Within mBEEF, Ba2LiAgHfS5 (P-1, No. 2) (remark: doubtful: it includes the strain energy of another functional's geometry) is found to have an energy of mixing from Ba2Li2HfS5 and Ba2Ag2HfS5 in the C2/m structure of -2.728 meV/atom.